We ran DFT-r2SCAN on Ti5ScN6 [C2/m] (pressurized to 4 GPa) and found that its volume is 9.7 Å³/atom. When CHN [I4mm] (pressurized to 4 GPa) is calculated with rVV10, the volume is 10.0 Å³/atom. When SrAg2SnS4 [I222] (-1.6% uniaxial strain along [010]) is calculated with PET-OMAD-S+D3(BJ) (machine-learned potential), the volume is 21.7 Å³/atom. We ran DFT-PBEsol on AlY4LaO9 [Cm] and found that its volume is 13.5 Å³/atom.